Computed values

Formula  Symmetry  Case  Functional  Remark  E$_{form}$ [eV]
Ni$_2$Y$_5$Te  Fmmm, #69  neutral Ni vacancy ($\mathrm{V_{Ni}}$), 32-atom supercell, referenced to the pure elements  HSE06 hybrid DFT  doubtful: it includes the strain energy of another functional's geometry  1.57
In$_2$YRbCl$_6$  R3, #146  neutral In vacancy ($\mathrm{V_{In}}$) (site 1 of 2), 30-atom supercell, referenced to the pure elements  MACE-MPA-0 (machine-learned potential)  -  0.58
Nb4AsP3  Cm  neutral Nb vacancy (site 1 of 8), 32-atom cell, from the pure elements  OFR2  doubtful: it includes the strain energy of another functional's geometry  4.16
Ga$_2$Ni$_2$Ba  Cmcm, #63  neutral interstitial B ($\mathrm{B_{i}}$), 30-atom supercell, referenced to the pure elements  BEEF-vdW  doubtful: it includes the strain energy of another functional's geometry  0.37